Q: What does rSCAN give for tetragonal MoW2Ta3 [P4/mmm]?
A: The density of states N(E) averaged over approximately EF ± 0.2 eV is 0.729 states/eV per atom.

Q: What does DFT-LDA give for trigonal Al3NiTi2 [P3m1]?
A: The density of states N(E) averaged over approximately EF ± 0.2 eV is 0.776 states/eV per atom.

Q: What does DFT-LDA give for AuInSb2 [Pmm2]?
A: The density of states N(E) averaged over approximately EF ± 0.2 eV is 0.457 states/eV per atom and the average Fermi velocity is 8.341 10⁵ m/s.

Q: What does r²SCAN give for tetragonal AlW2Nb3 [P4/mmm]?
A: The density of states N(E) averaged over approximately EF ± 0.2 eV is 0.548 states/eV per atom, the orientationally averaged unscreened plasma frequency is 3.706 eV, the unscreened plasma energy in the basal plane is 3.677 eV, the Drude ħω_p (c-axis component) is 3.762 eV, the orientationally averaged ρλ figure of merit is 15.37 10⁻¹⁶ Ω m² and the basal-plane resistivity scaling figure of merit (ρ0λ) is 15.90 10⁻¹⁶ Ω m².

Task: estimate the HSE result for Ti6In2C [P4/mmm].
Answer: density of states N(E) averaged over approximately EF ± 0.2 eV 0.681 states/eV per atom

Q: What does rSCAN give for La2Al2Se [R-3m]?
A: The density of states N(E) averaged over approximately EF ± 0.2 eV is 0.413 states/eV per atom.

Q: What does HSE give for trigonal Al2Au2MgSr [P-3m1]?
A: The density of states N(E) averaged over approximately EF ± 0.2 eV is 0.288 states/eV per atom.

Task: estimate the r²SCAN result for Sb2Al3P5 [I-4m2] (at 3 GPa).
Answer: density of states N(E) averaged over approximately EF ± 0.2 eV 0.143 states/eV per atom

Task: estimate the HSE result for W2CoIr3 [R-3m] (remark: not the ground state).
Answer: density of states N(E) averaged over approximately EF ± 0.2 eV 0.611 states/eV per atom, degree of spin polarisation around EF 0.59 % and largest local magnetic moment (spin contribution) 1.957 μ_B

Task: estimate the HSE result for tetragonal InRuZr2 [P4/mmm] (pressurized to 4 GPa).
Answer: density of states N(E) averaged over approximately EF ± 0.2 eV 0.584 states/eV per atom and average Fermi velocity 3.410 10⁵ m/s

Task: estimate the HSE result for rhombohedral Co3IrNb2 [R-3m].
Answer: density of states N(E) averaged over approximately EF ± 0.2 eV 0.958 states/eV per atom

Task: estimate the GGA-PBEsol result for Cu2HgSnSe2Te2 [Fmm2] (+1% uniaxial strain along [010], other dimensions held).
Answer: density of states N(E) averaged over approximately EF ± 0.2 eV 0.115 states/eV per atom, energy relative to the unstrained structure 0.731 meV per atom and uniaxial stress (+ tensile, − compressive) 0.840 GPa